ordered Cs0.5Rb0.5CaAs0.5Sb0.5 [P4mm, no. 99] by vdW-DF2 → volume per atom 41 Å^3/atom
ordered BaS0.2Se0.8 [Immm, no. 71] by PBEsol+D3(BJ) (remark: doubtful: it includes the strain energy of another functional's geometry) → E_f -2.1 eV/atom
K4SeSO6 [P3m1, no. 156] by HSE06 → computed band gap Eg 5.8 eV
Nb2CrMn [Fm-3m], +1% uniaxial strain along [001] by PET-OMat-S (machine-learned potential) → min. optical phonon freq. at Γ (imag. as negative) 219.7 cm⁻¹